Al(CH$_3$)$_2$I* on Al/Cu-terminated η2-CuAl(001), Miller indices in the b < c < a setting | r2SCAN+rVV10//rev-vdW-DF2 (remark: the same calculation in rev-vdW-DF2 missed its lab check on binding energies) | Gibbs adsorption energy within the harmonic approximation at 200 °C and 10 Pa: -0.47 eV | Gibbs adsorption energy within the harmonic approximation at 300 °C and 10 Pa: -0.18 eV | Gibbs adsorption energy within the harmonic approximation at 400 °C and 10 Pa: 0.10 eV
Pt(CH3)2(cod) adsorbed on Pt(111), cod: 1,5-cyclooctadiene | rev-vdW-DF2 (remark: this method missed its lab check on binding energies) | Gibbs adsorption energy within the harmonic approximation at 200 °C and 10 Pa: -0.65 eV | Gibbs adsorption energy within the harmonic approximation at 300 °C and 10 Pa: -0.34 eV | Gibbs adsorption energy within the harmonic approximation at 400 °C and 10 Pa: -0.04 eV
Al(CH3)2Cp adsorbed on Al-terminated Ni2Al3(10-11) | optB88-vdW//rev-vdW-DF2 (remark: the same calculation in rev-vdW-DF2 missed its lab check on binding energies; an adsorbate's ring lies on the surface, and has nearly left its metal) | Gibbs adsorption energy within the harmonic approximation at 200 °C and 10 Pa: -0.42 eV | Gibbs adsorption energy within the harmonic approximation at 300 °C and 10 Pa: -0.09 eV | Gibbs adsorption energy within the harmonic approximation at 400 °C and 10 Pa: 0.24 eV
CHCCCH adsorbed on Al/Ru-terminated RuAl(110) | r2SCAN+rVV10//rev-vdW-DF2 (remark: the same calculation in rev-vdW-DF2 missed its lab check on binding energies; the slab's lower magnetic state isn't used) | Gibbs adsorption energy within the harmonic approximation at 200 °C and 10 Pa: -3.22 eV | Gibbs adsorption energy within the harmonic approximation at 300 °C and 10 Pa: -2.93 eV | Gibbs adsorption energy within the harmonic approximation at 400 °C and 10 Pa: -2.64 eV
SiBr$_2$I$_2$ adsorbed on the Si-terminated Mo$_5$Si$_3$(110) surface | r2SCAN+rVV10//rev-vdW-DF2 (remark: the same calculation in rev-vdW-DF2 missed its lab check on binding energies) | Gibbs adsorption energy within the harmonic approximation at 200 °C and 10 Pa: -1.01 eV | Gibbs adsorption energy within the harmonic approximation at 300 °C and 10 Pa: -0.73 eV | Gibbs adsorption energy within the harmonic approximation at 400 °C and 10 Pa: -0.46 eV
ZrBr3 adsorbed on Al-terminated D023-ZrAl3(110) | r2SCAN+rVV10//rev-vdW-DF2 (remark: the same calculation in rev-vdW-DF2 missed its lab check on binding energies) | Gibbs adsorption energy within the harmonic approximation at 200 °C and 10 Pa: -1.64 eV | Gibbs adsorption energy within the harmonic approximation at 300 °C and 10 Pa: -1.36 eV | Gibbs adsorption energy within the harmonic approximation at 400 °C and 10 Pa: -1.09 eV